compound  space group  system  method  lowest stable charge [e]
MgZn₇Se₈  F4̄3m, no. 216  point defect Nb_Zn, alloy with ordered site occupancy, 4b crystallographic site with 4 adjacent selenium atoms, 2.47 Å away on average  HSE06 hybrid DFT  0.00